DFT results

## Cs3LaI6 (P42/m), Y substituting for La, 1 in 4
DFT-r2SCAN results
unit cell dimension a: 10.68 Å
c: 8.796 Å
average distance from the dopant site to its 6 nearest neighbors: 3.045 Å
volume change per atom: -0.984 %

## Ag2GeSeTe2 (Cm)
r2SCAN0 results
computed max. energy gap near E_F: 1.495 eV
computed HOMO-LUMO energy gap ΔE_HL: 1.495 eV

## LaPd4Sn6 (I-42m)
DFT-PBEsol results
mean atomic volume: 22.1 Å³ per atom

## ScTi2PtN (I4/mcm), (100) surface, 8.5 Å film
GAM results
mean density of states in a window of roughly ±0.2 eV centred on E_F: 0.852 states/eV per atom

## LaAuS2(010) surface (C2/m), thickness t = 4.6 Å
DFT-PBEsol results
specific surface energy: 0.45 J/m2

## CuNi2Au3Ag3In6 (R3)
BLYP results
remark: doubtful: it includes the strain energy of another functional's geometry
ΔH_f: 0.07 eV/atom

## RbSn2Cl5 (Fmmm), substitutional Sb on the Sn site, substitution level 1/8
DFT-HSE06 results
remark: doubtful
computed max. energy gap near E_F: 1.716 eV

## Lu6In2O (Fm-3m)
DFT-PBEsol results
ΔH_f: -0.88 eV/atom

## MnRu2As (Fm-3m), neutral missing Ru atom, 32-atom host supercell
DFT-r2SCAN results
mean outward displacement of first-shell atoms from the defect site: -0.103 Å
maximum change in position of a host atom: 0.168 Å

## BaAg2SnSe3Te (P1), substitutional Hg on the Ag site (site 1 of 2), substitution level 1/8
DFT (LDA) results
remark: doubtful: it includes the strain energy of another functional's geometry
substitutional energy: 0.12 eV

## β-ferrous sulfate, neutral Li in an interstitial position, 48-atom host supercell
LC-ωPBE results
remark: doubtful
computed max. energy gap near E_F: 4.444 eV

## LiOsF6 (R-3), Cl substituting for F, 16.7% Cl
DFT (LDA) results
computed HOMO-LUMO energy gap ΔE_HL: 0.558 eV

## FeCoSi (P-62m), (10-10) surface, 5.1 Å film
HISS results
computed band gap E_g: 0.00 eV

## SnSb2Te4 (R-3m), substitutional Re on the Sb site, substitution level 1/8
DFT (LDA) results
computed HOMO-LUMO energy gap ΔE_HL: 0.000 eV

## YAu2Al3 (P6/mmm), substitutional Ge on the Al site, substitution level 1/18
DFT-PBEsol results
mean density of states in a window of roughly ±0.4 eV centred on E_F: 0.309 states/eV per atom

## Ca3Ga2Ge2(010) surface (Immm), thickness t = 6.7 Å
DFT-HSE06 results
remark: doubtful: it includes the strain energy of another functional's geometry
specific surface energy: 1.00 J/m2

## strontium hafnate (Pnma), substitutional Mg on the Hf site, substitution level 1/8
r2SCAN+rVV10 results
total magnetic moment per cell: 2 μ_B
maximum local spin moment: 0.320 μ_B

## Ti3Rh2In3 (P-62m), neutral Ti-on-In antisite, 24-atom cell, from the pure elements
optPBE-vdW results
remark: doubtful: it includes the strain energy of another functional's geometry
ΔE_f: 0.52 eV

## SrIrSi(001) surface (P213), thickness t = 12.9 Å
DFT-r2SCAN results
mean nearest-neighbour (NN) spacing: 2.540 Å
film thickness t from the outermost nuclear positions: 11.90 Å
shortest interatomic distance d_min: 2.226 Å

## RbKSe5 (Cm)
PET-OMat-S (machine-learned potential) results
G_H: 6.89 GPa
modulus of elasticity (Hill average): 17.57 GPa
Poisson's ratio (Voigt–Reuss–Hill average): 0.275
isotropic aggregate V_P: 2.386 km/s
transverse acoustic velocity v_T in polycrystalline form: 1.329 km/s
θ_D from elastic constants: 139.3 K

## Sc2ZrGaN (P4/mmm)
OFR2 results
mean density of states in a window of roughly ±0.4 eV centred on E_F: 0.511 states/eV per atom

## Cr3Si-type Nb3Pt, substitutional Cu on the Nb site, substitution level 1/24
DFT-r2SCAN results
mean density of states in a window of roughly ±0.4 eV centred on E_F: 0.914 states/eV per atom

## ZrTa2NbN4 (P4mm), (110) surface, 8.8 Å film
DFT-r2SCAN results
specific surface energy: 1.35 J/m2

## Zr5TaCoGa2 (Ama2), distant pair
DFT-r2SCAN results
mean density of states in a window of roughly ±0.4 eV centred on E_F: 0.949 states/eV per atom
pair interaction energy E_int (negative values indicate attraction): 0.016 eV

## Ti4FeRh(101) surface (P4/mmm), thickness t = 8.6 Å
DFT-PBEsol results
mean density of states in a window of roughly ±0.2 eV centred on E_F: 0.865 states/eV per atom

## In8Te4Se3S (P3m1), neutral S interstitial, 48-atom cell, from the pure elements
DFT-PBEsol results
remark: doubtful: it includes the strain energy of another functional's geometry
ΔE_f: -0.24 eV

## rhenium trioxide(10-10) surface (P6/mmm), thickness t = 9.3 Å
DFT (LDA) results
workfunction: 6.87 eV
measured: ReO3 (Pm-3m): work function 6.75 eV (polycrystalline thin film)

## Mg3AgCu2(110) surface (P4/mmm), thickness t = 4.4 Å
r2SCAN+SOC results
computed band gap E_g: 0.00 eV

## Sr2Au3 (Cmcm)
SG4 results
remark: doubtful: it includes the strain energy of another functional's geometry
ΔH_f: -0.60 eV/atom

## Ag4Zn3(100) surface (I4/mmm), thickness t = 6.1 Å
DFT-HSE06 results
remark: doubtful: it includes the strain energy of another functional's geometry
specific surface energy: 0.91 J/m2

## HfPdCu (P4/mmm), (110) surface, 9.5 Å film
DFT-HSE06 results
remark: doubtful: it includes the strain energy of another functional's geometry
specific surface energy: 1.68 J/m2

## Y6SiS5 (C2/m), Se substituting for S (site 2 of 3), 5% Se
TM results
mean density of states in a window of roughly ±0.4 eV centred on E_F: 0.386 states/eV per atom